Simulation summary

When an H atom (neighbours In at 1.80 Å (which has 4 O), In at 2.04 Å (3 O); nearest O at 2.82 and 2.86 Å) at an O vacancy holding one H (charge 0; as H on metal; the missing O was bonded to 4 In; nearest metals In at 2.2 Å, In at 2.3 Å, In at 2.6 Å, In at 2.7 Å and Ga at 3.6 Å) in amorphous InGaZnO4 of low density (5.53 g/cm³) is calculated with LAK on r2SCAN geometries (remark: not checked against measurements; a learned potential made the glass; this form is never the stable one in HSE06), the Fermi contact term of the ¹H hyperfine interaction is 20.9 MHz, the A_min(¹H) (hyperfine principal value of smallest magnitude) is 16.6 MHz, the second-strongest principal hyperfine coupling to the hydrogen-1 nucleus is 17.9 MHz and the principal ¹H hyperfine coupling constant of greatest magnitude is 28.1 MHz.